Simulation summary

r2SCAN meta-GGA predicts that a Ni-for-Co substitution in half-Heusler HfCoBi (F-43m, No. 216) (1 in every 8 substituted) has a length of lattice vector a of 6.150 angstrom, an average bond length at the dopant site (8 nearest neighbors) of 2.686 angstrom and a relative change in volume per atom of 0.370 %.